First-principles data

Ti2NbGa4 [I4/mmm] by r²SCAN → wavelength at the reflectance minimum 420 nm, reflectance at the dip minimum 42 %
trigonal Ni<sub>2</sub>ZnAl<sub>2</sub> [No. 164] by r²SCAN → wavelength at the reflectance minimum 420 nm, reflectance at the dip minimum 38 %
Sc2MgIn3 [Cmmm] by r²SCAN → wavelength at the reflectance minimum 700 nm, reflectance at the dip minimum 53 %
orthorhombic Ti<sub>4</sub>Ru<sub>3</sub>Cu [No. 47] by r²SCAN → wavelength at the reflectance minimum 660 nm, reflectance at the dip minimum 52 %
monoclinic Mg<sub>8</sub>Ni<sub>2</sub>Rh [No. 12] by r²SCAN → wavelength at the reflectance minimum 580 nm, reflectance at the dip minimum 54 %
monoclinic NiPSe<sub>4</sub> [No. 12] by r²SCAN+rVV10 → wavelength at the reflectance minimum 550 nm, reflectance at the dip minimum 39 %
cubic YPt<sub>4</sub>Ag [No. 216] by r²SCAN → wavelength at the reflectance minimum 530 nm, reflectance at the dip minimum 54 %
tetragonal ZrRu<sub>2</sub>Si<sub>2</sub> [No. 139] by r²SCAN → wavelength at the reflectance minimum 500 nm, reflectance at the dip minimum 41 %